Simulation summary

According to DFT-PBEsol, the band of the rock of CH3 bonded to Si (mixed with the twist of SiH2 bonded to C and Ge; the higher in wavenumber of 2 such; one mode per cell) at the reacting site after the step SiH3CH3(g) → SiH2CH3* + H* (at neighbouring atoms of two dimers in one row (bare Si and bare Ge)) on clean Si(001)-(2×1) surface (2.4 nm² cell) (remark: not checked against measurements; the product may have lower forms) has an infrared band strength per cell for out-of-plane polarisation of 0.1 km/mol.
According to DFT-PBEsol, the band of the symmetric C-H stretch of CH3 bonded to C (one mode per cell) at the reacting site after the step O-H* + Si(nPr)(OMe)3 → O-Si(nPr)(OMe)2* + MeOH on amorphous SiO2 surface with 4.1 OH groups per nm² (1.5 nm² cell) (remark: not checked against measurements; one small patch, and a learned potential made the glass; the product may have lower forms; rough, from few k-points) has an in-plane IR intensity per cell (x + y) of 21 km/mol.
According to rev-vdW-DF2, the band of the O-H stretch of OH bonded to three Hf (one mode per cell) at the reacting site after the step O-H* + HfCl4 → O-HfCl3* + HCl on hydroxylated monoclinic HfO2(001), with 7.6 bridging OH per nm² (1.1 nm² cell) (remark: not checked against measurements; the product may have lower forms) has an infrared band strength per cell for out-of-plane polarisation of 0.9 km/mol.
At the DFT-PBEsol level, the band of the O-C stretch of CH3 bonded to O (one mode per cell) at the reacting site after the step N-H* + Hf(MeCp)2Me(OMe) → N-Hf(MeCp)2(OMe)* + CH4 on (0001) face of beta-Si3N4 carrying 6.0 NH2 sites and 6.0 NH sites per nm² (1.5 nm² cell) (remark: not checked against measurements; the product may have lower forms) shows an infrared band strength per cell for out-of-plane polarisation of 3.5 km/mol.